Calculated properties

When MoFeNi intermetallic [C2/m, No. 12] is calculated with r²SCAN, the states at the Fermi level per eV per atom of its element (Mo 4d) is 0.64, the states at the Fermi level per eV per atom of its element (Fe 3d) is 0.79 and the states at the Fermi level per eV per atom of its element (Ni 3d) is 0.47.
We ran r²SCAN+U+rVV10 on Ti3TeI4Br3 [P3m1, No. 156] and found that its field gradient Vzz (Ti) is 8.02 ×10²¹ V/m², its field gradient's asymmetry (Ti) is 0.08, its quadrupole coupling size (Ti) is 47.9 MHz, its highest NQR line (Ti) is 10.3 MHz, its field gradient Vzz (Te) is 4.48 ×10²¹ V/m² and its field gradient's asymmetry (Te) is 0.05.
We ran r²SCAN on the titanium indium nitride Ti3InN [Cmcm, No. 63] and found that its plasma frequency is 3.11 eV, its rms Fermi velocity is 2.90 ×10⁵ m/s, its resistivity times mean free path is 15.4 ×10⁻¹⁶ Ω m², its lowest plasma frequency is 2.27 eV, its highest plasma frequency is 4.15 eV and its resistivity times mean free path along best axis is 8.68 ×10⁻¹⁶ Ω m².
We ran r²SCAN+rVV10 on HgSbAs [P3m1, No. 156] and found that its reflectance (450 nm) is 69 %, its reflectance (550 nm) is 69 %, its reflectance (633 nm) is 63 % and its reflectance (650 nm) is 62 %.
When SrIr2Ga2 [P4/nmm] is calculated with r²SCAN, the unscreened plasma energy of free electrons is 3.78 eV, the least unscreened plasma energy over polarisations is 2.43 eV, the lowest plasmon is 13.40 eV, the plasmonic quality −ε1/ε2 at 633 nm is 0.09, the sunlight absorbed by an opaque piece is 41 % and the daylight through a 10 nm film is 21 %.
When TaRhAu [Imm2] is calculated with r²SCAN, the shear modulus is 65.0 GPa, the Young's modulus is 177 GPa, the Poisson ratio is 0.36, the density is 16.4 g/cm³, the hydrostatic bulk modulus is 208 GPa and the universal anisotropy index is 4.5.
We ran r²SCAN on Y3Mg7 intermetallic [C2/m, No. 12] and found that its formation energy is -0.07 eV/atom.
We ran r²SCAN on YAs3O9 [Cc] and found that its electrons per atom (filled shells, O 2p) is 4.9 and its band centre from the valence band top (filled shells, O 2p) is -2.08 eV.
When the Mössbauer signal from 119Sn nuclei in molybdenum gallium tin carbide Mo4GaSnC2 [P-6m2, No. 187] is calculated with r²SCAN, the isomer shift against CaSnO3 or SnO2 (Sn) is 1.92 mm/s, the quadrupole splitting (Sn) is 2.15 mm/s, the field gradient Vzz (Sn) is -25.9 ×10²¹ V/m² and the field gradient's asymmetry (Sn) is 0.00.
We ran r²SCAN shifted to the HSE06 gap on the lanthanum yttrium zirconium oxide LaYZr2O7 [Imma, No. 74] and found that its onset of direct absorption at 1 per μm is 5.65 eV, its calculated onset above band gap is 0.67 eV, its onset of direct absorption at 10 per μm is 6.32 eV, its direct absorption at 589 nm is 0.00 per μm and its efficiency of an ideal solar cell 0.5 μm thick by direct absorption is 0.0 %.
When the barium silver silicide Ba3Ag2Si2 [C2/m, No. 12] is calculated with r²SCAN, the resistivity times mean free path along worst axis is 97.0 ×10⁻¹⁶ Ω m².
When TiNiRhCu intermetallic [Pmmm, No. 47] is calculated with r²SCAN, the quadrupole coupling size (Cu) is 14.8 MHz and the highest NQR line (Cu) is 7.93 MHz.
When the yttrium platinum oxide YPt2O6 [P-31m, No. 162] is calculated with r²SCAN, the absorption of a small sphere in water (400 to 700 nm) is 3.5 μm²/μm³ and the absorption of a small sphere in water (700 to 1350 nm) is 4.5 μm²/μm³.
When Rb3Bi2PuTe6 [C2/m] is calculated with r²SCAN+rVV10 shifted to the HSE06 gap, the calculated onset above band gap is 0.58 eV, the onset of direct absorption at 10 per μm is 3.21 eV, the direct absorption at 589 nm is 0.00 per μm and the efficiency of an ideal solar cell 0.5 μm thick by direct absorption is 7.1 %.
We ran r²SCAN+U+rVV10 on K3V2Cl7 [I4/mmm] and found that its hole mass (in the ab plane) is 6.1 m_e.
When the strontium calcium vanadium oxide SrCaV2O6 [Pmc21, No. 26] is calculated with HSE, the sizes of the largest moments within atomic spheres (V) is 0.76 μB.
When Al10Si2O19 [Pm] is calculated with r²SCAN, the elastic constant (C11) is 182 GPa, the elastic constant (C12) is 48.7 GPa, the elastic constant (C13) is 70.1 GPa, the elastic constant (C22) is 370 GPa, the elastic constant (C23) is 97.6 GPa and the elastic constant (C33) is 142 GPa.
When the tantalum rhodium silicide Ta4RhSi [P4/mcc, No. 124] is calculated with r²SCAN, the permittivity at 633 nm (ε1) is 3.5 and the permittivity at 633 nm (ε2) is 24.
When Mn3Ir intermetallic [P4/mmm, No. 123] is calculated with r²SCAN, the volume is 14.2 Å³/atom.
When tetragonal spinel CuRh2O4 is calculated with r²SCAN, the colour CIELAB (L*) is 61, the colour CIELAB (a*) is 1, the colour CIELAB (b*) is -1 and the colour CIELAB (C*) is 1.
We ran r²SCAN on ZrPd8Cu2 intermetallic [C2/m, No. 12] and found that its field gradient Vzz (Zr) is -0.77 ×10²¹ V/m², its field gradient's asymmetry (Zr) is 0.27, its quadrupole coupling size (Zr) is 3.28 MHz, its highest NQR line (Zr) is 0.971 MHz, its field gradient Vzz (Cu) is 0.70 ×10²¹ V/m² and its field gradient's asymmetry (Cu) is 0.54.
We ran r²SCAN+rVV10 on P2Se [Pm, No. 6] and found that its energy above hull is 69 meV/atom, its cohesive energy is 3.25 eV/atom and its density is 3.20 g/cm³.
When the potassium silver palladium fluoride K2AgPdF6 [Fm-3m, No. 225] is calculated with r²SCAN, the interband ε2 (0.5 eV) is 7.6, the interband ε2 (0.75 eV) is 1.5, the interband ε2 (1 eV) is 1.1, the interband ε2 (1.25 eV) is 1.4, the interband ε2 (1.5 eV) is 1.0 and the interband ε2 (2 eV) is 0.40.
We ran r²SCAN on HfMo2Fe9 intermetallic [R-3m, No. 166] and found that its site moments (Hf) is -0.41 μB and its site moments (Mo) is -0.14 μB.